formula & symmetry & case & theory & electronic density of states near the Fermi level (within about 0.4 eV) [states/eV per atom] \\
\hline
Sc$_3$Ga & Pm$\bar{3}$m & silicon-on-gallium substitution (Si$_{\mathrm{Ga}}$), x_Si = 12.5% & HSE06 & 1.113 \\